First-principles data

Formula  Symmetry  Method  Remark  ΔH$_{f}$ [eV atom⁻¹]
CaCu5-type ThIr$_{5}$  -  LDA  doubtful: it includes the strain energy of another functional's geometry  -0.37
C1 N5 Ta2 W4  P3m1  r²SCAN  -  -0.45